First-principles data

At the r2SCAN meta-GGA level, In2GaP3 in I-4m2 shows a compression modulus of 74 GPa.
At the r2SCAN meta-GGA level, CsC8 in P6/mmm shows a compression modulus of 102 GPa.
At the r2SCAN meta-GGA level, La2YO3 in P-3m1 shows a compression modulus of 135 GPa.
At the r2SCAN meta-GGA level, PuCo2B2 in I4/mmm shows a compression modulus of 143 GPa.
At the r2SCAN meta-GGA level, Sr15BiGe16O48 in I4mm shows a compression modulus of 185 GPa.
At the r²SCAN+rVV10 level, Ta3AsTe3 in P6_3/m shows a compression modulus of 87 GPa.
According to r2SCAN meta-GGA, layered Li2Ti3O7 has a compression modulus of 103 GPa.
According to r2SCAN meta-GGA, HfTa2C3 in Immm has a compression modulus of 309 GPa.